surface reaction Al(N(CH3)2)3Cl(ads) → Al(N(CH3)2)3(ads) + Cl(ads) on NiAl(110) with mixed Al/Ni termination
functional: optB88-vdW//rev-vdW-DF2
remark: this method puts whole depositions too far uphill
reaction energy (each species adsorbed separately): -0.04 eV

clean, stepped (001) surface of silicon (2×1, SB steps, rebonded edge), reaction AsH2C(CH3)3(g) → AsHC(CH3)3* + H* (dissociative adsorption) at two neighbouring rebonded atoms at a step's foot (bare Si and bare Si), 4.73 nm² cell
functional: HSE06-D3(BJ)//r2SCAN+rVV10
remark: not checked against measurements; a structure isn't fully relaxed; the steps were kept buckled, though a level form with spins is lower in some methods
reaction energy (from the separated reactants to the product): -2.92 eV

c-[C(CH2CH3)(O)CHCHCHCH]* → CH3CH2C(O)CHCHCHCH* on Co(0001)
functional: rev-vdW-DF2
remark: not checked against measurements
reaction energy (each species adsorbed separately): -0.19 eV

a-SiO2 with an OH site density of 4.1 sites/nm², reaction O-H* + Ru(dmbd)(CO)3 → O-Ru(CO)3(dmbd·H)* (Ru(dmbd)(CO)3 = tricarbonyl(2,3-dimethylbutadiene)ruthenium) at a full inhibitor layer of trimethoxy(propyl)silane (bound by Si(nPr)(OMe)3 + H* → SiC5H13O2* + CH4O; 2.8 per nm²), less one molecule per cell,, 1.45 nm² cell
functional: r2SCAN+rVV10
remark: not checked against measurements; one patch of a glass that a learned potential made; the slab has a lower form
reaction energy (from the separated reactants to the adsorbed products): 0.22 eV

the reaction N2H4* + Br* → NH2NH* + HBr* on Mo(321)
functional: optB88-vdW//rev-vdW-DF2
remark: not checked against measurements
reaction energy (each species adsorbed separately): 1.62 eV

cyclo[CH2CH2CHCHCH]* → CpH* + H* on Ru(10-11)
functional: RPBE//rev-vdW-DF2
remark: not checked against measurements
reaction energy (each species adsorbed separately): -0.34 eV

breakdown of CH3C(CH3)NCCH already adsorbed on Co/Si-terminated CoSi(100) into CH3C(CH3)N* and CHC*
functional: optB88-vdW//rev-vdW-DF2
remark: not checked against measurements
reaction energy (each species adsorbed separately): -0.35 eV

reaction SiBr* → Br* + Si* on Si-terminated hexagonal MoSi2(10-11)
functional: rev-vdW-DF2
remark: not checked against measurements; the surface itself rearranges
reaction energy (each species adsorbed separately): -0.26 eV

bare amorphous HfO2 surface, reaction MoO2Cl2 → MoO2Cl* + Cl* at a full inhibitor layer of (dimethylamino)trimethylsilane (bound by SiMe3(NMe2) → SiC3H9* + C2H6N*; 0.8 per nm²), 1.19 nm² cell
functional: rev-vdW-DF2//r2SCAN+rVV10
remark: not checked against measurements; one patch of a glass that a learned potential made
reaction energy (from the separated reactants to the adsorbed products): -1.12 eV

amorphous Si2N2O network, reaction Si-O + HBr → Si-Br + H-O of one molecule with one Si-O bond, at one 1.62 Å bond picked for a low transition state, with the attacked Si bonded to 2 O and 2 N, and the leaving O to 2 Si at an angle of 120° to the bond
functional: r2SCAN+rVV10
remark: this method missed its lab check on reaction energies; a learned potential made the glass; the attacked bond doesn't fully break
reaction energy (from the free gas and the empty glass, negative if favourable): 0.59 eV

breakdown of Ti(CH3)(NH2)Cl3 already adsorbed on N/Ti-terminated TiN(100) into Ti(NH2)Cl3* and CH3*
functional: rev-vdW-DF2
remark: this method puts whole depositions too far uphill
reaction energy (each species adsorbed separately): -0.45 eV

W (110), bare, reaction [C5H7O2]* + AlMe2(OiPr) → Me* + [C5H7O2]AlMe(OiPr)* (AlMe2(OiPr) = isopropoxodimethylaluminium) at a full inhibitor layer of acetylacetone (enol) (bound by Hacac → C5H7O2* + ½ H2; 2.7 per nm²), 1.48 nm² cell
functional: r2SCAN+rVV10
remark: not checked against measurements
reaction energy (from the separated reactants to the adsorbed products): -0.69 eV

Mo(NH3)F2* → Mo(NH2)(HF)F* on the Mo/N-terminated β-Mo2N(001) surface
functional: rev-vdW-DF2
remark: this method puts whole depositions too far uphill
reaction energy (each species adsorbed separately): 0.90 eV

dissociation of adsorbed CH3CHCH3 into CH3CHCH2* and H* on Al-terminated Al3Ti(110)
functional: RPBE//rev-vdW-DF2
remark: not checked against measurements
reaction energy (each species adsorbed separately): 0.85 eV

reaction Rh(EtCp)(CO)* → Rh(EtCp)* + CO* on Rh(111)
functional: optB88-vdW//rev-vdW-DF2
remark: this method puts whole depositions too far uphill
reaction energy (each species adsorbed separately): -0.01 eV

hydroxylated monoclinic ZrO2(-111), with 4.5 bridging OH per nm², reaction O-H* + Ru(tmm)(CO)3 → O-Ru(CO)3(tmm·H)* (Ru(tmm)(CO)3 = tricarbonyl(trimethylenemethane)ruthenium) at a full inhibitor layer of butylphosphonic acid (bound by BuPO3H2 + OH* → PC4H10O3* + H2O; 4.5 per nm²), less one molecule per cell,, 1.33 nm² cell
functional: optB88-vdW//r2SCAN+rVV10
remark: not checked against measurements; the reference layer relaxed to a lower form
reaction energy (from the separated reactants to the adsorbed products): 1.73 eV

amorphous Si28B6P4O75 (BPSG, 3 B : 2 P : 14 Si), reaction P=O + HF → P(F)-OH of one molecule with one P=O bond, at one 1.45 Å bond picked as typical, with the attacked P bonded to O at 1.45, O at 1.57, O at 1.57 and O at 1.58 Å, and the double bond's O to P at 1.45 Å, the 2nd of 2 such
functional: PBE0-D3(BJ) on r2SCAN+rVV10 geometries
remark: the same calculation in r2SCAN+rVV10 missed its lab check on reaction energies; the glass is a bond-switching model
reaction energy (from the free gas and the empty glass, negative if favourable): -0.26 eV

CH2CHCH2* + O* -> CH2CHCH* + OH* on Ir (111)
functional: r2SCAN+rVV10//rev-vdW-DF2
remark: not checked against measurements
reaction energy (each species adsorbed separately): 0.11 eV

otherwise hydrogen-covered 4H-SiC(000-1), reaction SiCl2(g) → SiCl2* (addition to dangling bonds; one Si atom bonds to the bare site) at a bare C atom, a neighbouring C bears H, 0.98 nm² cell
functional: RPBE//r2SCAN+rVV10
remark: not checked against measurements
reaction energy (from the separated reactants to the product): -1.48 eV

bare cubic TaN(100), distorted, etch step HCl(g) → Cl (on 1 Ta) + H (on 1 N) (HCl splitting its H-Cl bond, starting over Ta and N), 1.54 nm² cell
functional: r2SCAN+rVV10
remark: not checked against measurements; its electronic state is in doubt; the ideal slab's distortion is peculiar to this cell
reaction energy (from the separated reactants to the product): -2.28 eV

the reaction CH3OH* → CH3O* + H* on Ni/Si-terminated NiSi(010) (axes b < a < c)
functional: r2SCAN+rVV10//rev-vdW-DF2
remark: not checked against measurements
reaction energy (each species adsorbed separately): -1.08 eV

reaction Cu(dmap)2* → Cu(CH3N(CH3)CH2C(CH3)O)(dmap)* + H* on Cu(111), dmap: 1-dimethylamino-2-propoxide
functional: optB88-vdW//rev-vdW-DF2
remark: this method puts whole depositions too far uphill
reaction energy (each species adsorbed separately): 0.21 eV

a-Al2O3 with an OH site density of 7.2 sites/nm², reaction CF3COOH → O2CCF3* + H*, 1.11 nm² cell
functional: HSE06-D3(BJ)//r2SCAN+rVV10
remark: not checked against measurements; one patch of a glass that a learned potential made; other bonds change too; the product is barely a minimum; the slab has a lower form
reaction energy (from the separated reactants to the adsorbed products): -1.24 eV

amorphous La2O3 network, reaction La-O + HF → La-F + H-O of one molecule with one La-O bond, at one 2.48 Å bond picked as typical, with the attacked La bonded to 7 O, and the leaving O to 4 La at angles of 93°, 98° and 103° to the bond
functional: r2SCAN+rVV10
remark: this method missed its lab check on reaction energies; a learned potential made the glass; other bonds change too; the search is unsure in glasses with a metal; the molecule falls apart with no barrier; the attacked bond doesn't fully break
reaction energy (from the free gas and the empty glass, negative if favourable): -1.46 eV

amorphous Ta2O5, reaction Ta-O + HF → Ta-F + H-O of one molecule with one Ta-O bond, at one 2.07 Å bond picked as typical, with the attacked Ta bonded to 6 O, and the leaving O to 3 Ta at angles of 106° and 106° to the bond
functional: rev-vdW-DF2 on r2SCAN+rVV10 geometries
remark: the same calculation in r2SCAN+rVV10 missed its lab check on reaction energies; a learned potential made the glass; other bonds change too; the search is unsure in glasses with a metal; the attacked bond doesn't fully break
reaction energy (from the free gas and the empty glass, negative if favourable): 0.50 eV

reaction AlH(CH3)2* + TaBr5* → AlH(CH3)2Br* + TaBr4* on the Al-terminated Al3Ta(110) surface
functional: r2SCAN+rVV10//rev-vdW-DF2
remark: this method puts whole depositions too far uphill
reaction energy (each species adsorbed separately): -0.62 eV

H* + RuO(OH)* → H2O* + RuO* on Ru/Si-terminated CsCl-type RuSi(110)
functional: rev-vdW-DF2
remark: this method puts whole depositions too far uphill
reaction energy (each species adsorbed separately): 0.50 eV

otherwise H-covered Ge(110), reaction CH3* + H* → CH4(g) (recombinative desorption) at two bonded surface atoms (Ge-CH3 and Ge-H), 1.36 nm² cell
functional: rev-vdW-DF2//r2SCAN+rVV10
remark: not checked against measurements; the surface rearranged as it relaxed
reaction energy (to the separated products): 0.59 eV
reaction energy (to the adsorbed products, before desorption): 0.45 eV
desorption energy of the gaseous product: 0.14 eV

Si0.5Ge0.5(100)-(2×1) with one Cl per dimer atom, etch step (*Ge)2GeCl2 + H(g) → (*Ge)GeHCl2 + *Ge• (H• breaking the Ge-Ge back bond; once the site has reacted with 1 Cl2), at a site where one Ge atom starts bonded to Cl at 2.14, Cl at 2.25, Ge at 2.43, Ge at 2.53 Å, 1.22 nm² cell
functional: rev-vdW-DF2//r2SCAN+rVV10
remark: not checked against measurements; includes the strain of a crowded layer; one random arrangement of the alloy
reaction energy (from the separated reactants to the product): -2.21 eV

the reaction Al(CH3CH(CH2)CH3)(acac)* → Al(CH3CH(CH2)CH3)* + acac* on Al/Rh-terminated RhAl(110), acac: acetylacetonate
functional: rev-vdW-DF2
remark: this method puts whole depositions too far uphill
reaction energy (each species adsorbed separately): 0.91 eV

reaction Al(CH3)2(Cp)* → Al(CH3)(Cp)* + CH3* on Al/Ir-terminated IrAl(110)
functional: RPBE//rev-vdW-DF2
remark: this method puts whole depositions too far uphill
reaction energy (each species adsorbed separately): -0.41 eV

the reaction Pt(CH2CHCH2)2* → Pt(CH2CHCH2)(CH2CHCH)* + H* on Si-terminated PtSi(011) (axes b < a < c)
functional: optB88-vdW//rev-vdW-DF2
remark: this method puts whole depositions too far uphill
reaction energy (each species adsorbed separately): -0.22 eV